First-principles data

Q: What does DFT (PBEsol) give for a single Pb adatom on monolayer 1T-ZrS2 (remark: the same calculation in r2SCAN+rVV10 missed its lab check on barriers)?
A: The activation energy for adatom hopping along the easiest direction is 0.418 eV.

Task: estimate the DFT (PBEsol) result for an isolated Mg adatom on single-layer WSe2 (remark: the same calculation in r2SCAN+rVV10 missed its lab check on barriers).
Answer: activation energy for adatom hopping along the easiest direction 0.065 eV

Task: estimate the rev-vdW-DF2 result for one Ga adatom on pristine θ-TaN(0001) with Ta termination (remark: the same calculation in r2SCAN+rVV10 missed its lab check on barriers).
Answer: activation energy for adatom hopping along the easiest direction 0.201 eV

Task: estimate the r2SCAN+rVV10 result for an isolated Ag adatom on Cl-covered Si(111) (Cl bound 1:1 to the top-layer Si atoms) (remark: this method missed its lab check on barriers; may depend on the cell and k-mesh).
Answer: activation energy for adatom hopping along the easiest direction 0.136 eV

Task: estimate the r2SCAN+rVV10 result for a single In atom adsorbed on Nb(110) (remark: this method missed its lab check on barriers).
Answer: activation energy for adatom hopping along the easiest direction 0.127 eV

Task: estimate the RPBE result for an Al self-adatom on Al(111) with 25 at.% Mn in the outermost layer (remark: not checked against measurements; the adatom is metastable, as it's lower once it enters or rearranges the surface; the adatom is partly embedded, or the surface buckles under it; the added element's arrangement is assumed).
Answer: activation energy for adatom hopping along the easiest direction 0.523 eV and adatom–substrate atom exchange barrier 0.408 eV

Q: What does RPBE give for a single cobalt adatom on a bare TaC(100) surface (remark: the same calculation in r2SCAN+rVV10 missed its lab check on barriers; functionals disagree on its spin)?
A: The activation energy for adatom hopping along the easiest direction is 0.135 eV.

Task: estimate the RPBE result for a single bismuth adatom on a bare TiC(100) surface (remark: the same calculation in r2SCAN+rVV10 missed its lab check on barriers).
Answer: activation energy for adatom hopping along the easiest direction 0.202 eV

Task: estimate the rev-vdW-DF2 result for a single Ga adatom on 4H-SiC(0001), with one H on each top Si atom (remark: the same calculation in r2SCAN+rVV10 missed its lab check on barriers).
Answer: activation energy for adatom hopping along the easiest direction 0.030 eV

Q: What does r2SCAN+rVV10 give for a single Mn adatom on Rh(111) (remark: this method missed its lab check on barriers; the slab's magnetism may be an artefact)?
A: The activation energy for adatom hopping along the easiest direction is 0.113 eV.

Task: estimate the r2SCAN+rVV10 result for an individual lead atom on otherwise adsorbate-free W2N(001) with a tetragonal β-Mo2N-type lattice (remark: this method missed its lab check on barriers; the slab's magnetism may be an artefact; the surface is metastable, as it has a lower form).
Answer: activation energy for adatom hopping along the easiest direction 1.058 eV

Q: What does rev-vdW-DF2 give for a single Ni adatom on monolayer h-BN under 1.5% of biaxial tension (remark: the same calculation in r2SCAN+rVV10 missed its lab check on barriers)?
A: The activation energy for adatom hopping along the easiest direction is 0.395 eV.

Task: estimate the rev-vdW-DF2 result for a single iridium adatom supported on monolayer PtSe2 in the 1T phase (remark: the same calculation in r2SCAN+rVV10 missed its lab check on barriers; a lower site was missed; the adatom is metastable, as it's lower once it enters or rearranges the surface; it may sink or react before it hops).
Answer: activation energy for adatom hopping along the easiest direction 0.866 eV

Q: What does RPBE give for a single Au atom adsorbed on Ir(110) (remark: the same calculation in r2SCAN+rVV10 missed its lab check on barriers)?
A: The activation energy for adatom hopping along the easiest direction is 0.384 eV, the hopping diffusion barrier along the second easiest direction is 0.639 eV and the adatom–substrate atom exchange barrier is 1.222 eV.

Q: What does rev-vdW-DF2 give for a single indium adatom on a bare MgO(100) surface (remark: the same calculation in r2SCAN+rVV10 missed its lab check on barriers)?
A: The activation energy for adatom hopping along the easiest direction is 0.025 eV.